Computed values

Q: What does DD-PBE0 on HSE06 geometries give for a complex of Sc at the Al position and a native N interstitial (Sc_Al–N_i) in w-aluminum nitride (charge +1, spin 1, about Cs symmetry, nucleus: Al with 4 N at 1.84 to 1.91 Å, 2.6 Å from the atom with the most spin, mean of 2 alike)?
A: The e²qQ/h of ²⁷Al is 13.6 MHz and the N↑ − N↓ in the atom's Voronoi cell is 0.032 electrons.